Computed values

When Pt3Ge in C2/m (at 12 GPa) is calculated with DFT-LDA (remark: doubtful), the density of states within about 0.2 eV of the Fermi energy is 0.223 states/eV per atom.